Computed values

When CsRbLi2I4 in Imm2, #44 is calculated with vdW-DF, the alloy formation enthalpy from the Immm parent compounds CsLiI2 and RbLiI2 is 2.424 meV/atom.